{"formula": "gaseous ZnEt", "case": "name: ethylzinc", "xc": "G0W0@ωB97X-D3(BJ)//ωB97X-D3(BJ)", "remark": "not checked against measurements", "IE of occupied level 1, numbered from the top with degenerate levels merged [eV]": 7.1, "IE of occupied level 2, numbered from the top with degenerate levels merged [eV]": 9.6, "IE of occupied level 3, numbered from the top with degenerate levels merged [eV]": 10.5, "IE of occupied level 4, numbered from the top with degenerate levels merged [eV]": 12.5, "IE of occupied level 5, numbered from the top with degenerate levels merged [eV]": 12.9, "IE of occupied level 6, numbered from the top with degenerate levels merged [eV]": 14.3}
{"formula": "gaseous CuCp(NCMe)", "case": "name: (acetonitrile)(cyclopentadienyl)copper", "xc": "G0W0@ωB97X-D3(BJ)//ωB97X-D3(BJ)", "remark": "not checked against measurements", "IE of occupied level 1, numbered from the top with degenerate levels merged [eV]": 6.8, "IE of occupied level 2, numbered from the top with degenerate levels merged [eV]": 8.3, "IE of occupied level 3, numbered from the top with degenerate levels merged [eV]": 8.8, "IE of occupied level 4, numbered from the top with degenerate levels merged [eV]": 9.3, "IE of occupied level 5, numbered from the top with degenerate levels merged [eV]": 12.0, "IE of occupied level 6, numbered from the top with degenerate levels merged [eV]": 12.2}
{"formula": "gaseous Si(O)MeCl", "case": "name: chloro(methyl)oxosilicon", "xc": "G0W0@ωB97X-D3(BJ)//ωB97X-D3(BJ)", "IE of occupied level 1, numbered from the top with degenerate levels merged [eV]": 10.9, "IE of occupied level 2, numbered from the top with degenerate levels merged [eV]": 11.4, "IE of occupied level 3, numbered from the top with degenerate levels merged [eV]": 12.2, "IE of occupied level 4, numbered from the top with degenerate levels merged [eV]": 13.2, "IE of occupied level 5, numbered from the top with degenerate levels merged [eV]": 13.3, "IE of occupied level 6, numbered from the top with degenerate levels merged [eV]": 14.2}
{"formula": "gaseous MgCp(CF3)", "case": "name: (cyclopentadienyl)(trifluoromethyl)magnesium", "xc": "G0W0@ωB97X-D3(BJ)//ωB97X-D3(BJ)", "IE of occupied level 1, numbered from the top with degenerate levels merged [eV]": 9.5}
{"formula": "gaseous Pt(acac)", "case": "name: (acetylacetonato)platinum", "xc": "G0W0@ωB97X-D3(BJ)//ωB97X-D3(BJ)", "remark": "not checked against measurements", "IE of occupied level 1, numbered from the top with degenerate levels merged [eV]": 7.5, "IE of occupied level 2, numbered from the top with degenerate levels merged [eV]": 8.2, "IE of occupied level 3, numbered from the top with degenerate levels merged [eV]": 8.3, "IE of occupied level 4, numbered from the top with degenerate levels merged [eV]": 8.5, "IE of occupied level 5, numbered from the top with degenerate levels merged [eV]": 8.5, "IE of occupied level 6, numbered from the top with degenerate levels merged [eV]": 8.8}
{"formula": "gaseous WFCl4", "case": "name: tetrachlorofluorotungsten", "xc": "G0W0@ωB97X-D3(BJ)//ωB97X-D3(BJ)", "remark": "not checked against measurements", "IE of occupied level 1, numbered from the top with degenerate levels merged [eV]": 9.0, "IE of occupied level 2, numbered from the top with degenerate levels merged [eV]": 11.5, "IE of occupied level 3, numbered from the top with degenerate levels merged [eV]": 11.7, "IE of occupied level 4, numbered from the top with degenerate levels merged [eV]": 11.9, "IE of occupied level 5, numbered from the top with degenerate levels merged [eV]": 12.3, "IE of occupied level 6, numbered from the top with degenerate levels merged [eV]": 12.9}
{"formula": "gaseous W(CO)4(thf)", "case": "name: tetracarbonyl(tetrahydrofuran)tungsten", "xc": "G0W0@ωB97X-D3(BJ)//ωB97X-D3(BJ)", "remark": "not checked against measurements", "IE of occupied level 1, numbered from the top with degenerate levels merged [eV]": 7.1, "IE of occupied level 2, numbered from the top with degenerate levels merged [eV]": 7.4, "IE of occupied level 3, numbered from the top with degenerate levels merged [eV]": 12.0, "IE of occupied level 4, numbered from the top with degenerate levels merged [eV]": 13.0, "IE of occupied level 5, numbered from the top with degenerate levels merged [eV]": 13.4, "IE of occupied level 6, numbered from the top with degenerate levels merged [eV]": 13.6}
{"formula": "gaseous ZnFI", "case": "name: fluoroiodozinc", "xc": "G0W0@ωB97X-D3(BJ)//ωB97X-D3(BJ)", "IE of occupied level 1, numbered from the top with degenerate levels merged [eV]": 10.5}
{"formula": "gaseous Rh(OH)3", "case": "name: trihydroxorhodium", "xc": "G0W0@ωB97X-D3(BJ)//ωB97X-D3(BJ)", "remark": "not checked against measurements", "IE of occupied level 1, numbered from the top with degenerate levels merged [eV]": 9.3, "IE of occupied level 2, numbered from the top with degenerate levels merged [eV]": 9.8, "IE of occupied level 3, numbered from the top with degenerate levels merged [eV]": 11.8, "IE of occupied level 4, numbered from the top with degenerate levels merged [eV]": 12.7, "IE of occupied level 5, numbered from the top with degenerate levels merged [eV]": 13.2, "IE of occupied level 6, numbered from the top with degenerate levels merged [eV]": 14.2}
{"formula": "gaseous Hf(OH)3", "case": "name: trihydroxohafnium", "xc": "G0W0@ωB97X-D3(BJ)//ωB97X-D3(BJ)", "remark": "not checked against measurements", "IE of occupied level 1, numbered from the top with degenerate levels merged [eV]": 6.4, "IE of occupied level 2, numbered from the top with degenerate levels merged [eV]": 11.5, "IE of occupied level 3, numbered from the top with degenerate levels merged [eV]": 12.1, "IE of occupied level 4, numbered from the top with degenerate levels merged [eV]": 16.5, "IE of occupied level 5, numbered from the top with degenerate levels merged [eV]": 17.4, "IE of occupied level 6, numbered from the top with degenerate levels merged [eV]": 29.8}
{"formula": "gaseous Mo(OAc)3", "case": "name: tris(acetato)molybdenum", "xc": "G0W0@ωB97X-D3(BJ)//ωB97X-D3(BJ)", "remark": "not checked against measurements", "IE of occupied level 1, numbered from the top with degenerate levels merged [eV]": 8.3, "IE of occupied level 2, numbered from the top with degenerate levels merged [eV]": 11.0, "IE of occupied level 3, numbered from the top with degenerate levels merged [eV]": 11.3, "IE of occupied level 4, numbered from the top with degenerate levels merged [eV]": 11.7, "IE of occupied level 5, numbered from the top with degenerate levels merged [eV]": 12.1, "IE of occupied level 6, numbered from the top with degenerate levels merged [eV]": 12.3}
{"formula": "gaseous NH2Cl", "case": "name: chloroamine", "xc": "G0W0@ωB97X-D3(BJ)//ωB97X-D3(BJ)", "IE of occupied level 1, numbered from the top with degenerate levels merged [eV]": 10.4, "IE of occupied level 2, numbered from the top with degenerate levels merged [eV]": 11.9, "IE of occupied level 3, numbered from the top with degenerate levels merged [eV]": 13.7, "IE of occupied level 4, numbered from the top with degenerate levels merged [eV]": 16.0, "IE of occupied level 5, numbered from the top with degenerate levels merged [eV]": 17.9}
{"formula": "gaseous GaH2Br", "case": "name: bromodihydridogallium", "xc": "G0W0@ωB97X-D3(BJ)//ωB97X-D3(BJ)", "IE of occupied level 1, numbered from the top with degenerate levels merged [eV]": 10.5}
{"formula": "gaseous WSF4", "case": "name: tetrafluorosulfidotungsten", "xc": "G0W0@ωB97X-D3(BJ)//ωB97X-D3(BJ)", "remark": "not checked against measurements", "IE of occupied level 1, numbered from the top with degenerate levels merged [eV]": 11.8, "IE of occupied level 2, numbered from the top with degenerate levels merged [eV]": 13.4, "IE of occupied level 3, numbered from the top with degenerate levels merged [eV]": 14.7, "IE of occupied level 4, numbered from the top with degenerate levels merged [eV]": 15.5, "IE of occupied level 5, numbered from the top with degenerate levels merged [eV]": 15.9, "IE of occupied level 6, numbered from the top with degenerate levels merged [eV]": 16.5}
{"formula": "gaseous HfCpH", "case": "name: (cyclopentadienyl)hydridohafnium", "xc": "G0W0@ωB97X-D3(BJ)//ωB97X-D3(BJ)", "remark": "not checked against measurements; a ground state's spin is unsure; spin-contaminated; a structure keeps a stray imaginary mode", "IE of occupied level 1, numbered from the top with degenerate levels merged [eV]": 6.3, "IE of occupied level 2, numbered from the top with degenerate levels merged [eV]": 9.5, "IE of occupied level 3, numbered from the top with degenerate levels merged [eV]": 9.8, "IE of occupied level 4, numbered from the top with degenerate levels merged [eV]": 13.6, "IE of occupied level 5, numbered from the top with degenerate levels merged [eV]": 13.9, "IE of occupied level 6, numbered from the top with degenerate levels merged [eV]": 14.2}
{"formula": "gaseous C2H6", "case": "name: ethane", "xc": "G0W0@ωB97X-D3(BJ)//ωB97X-D3(BJ)", "IE of occupied level 1, numbered from the top with degenerate levels merged [eV]": 12.8, "IE of occupied level 2, numbered from the top with degenerate levels merged [eV]": 13.2, "IE of occupied level 3, numbered from the top with degenerate levels merged [eV]": 15.5}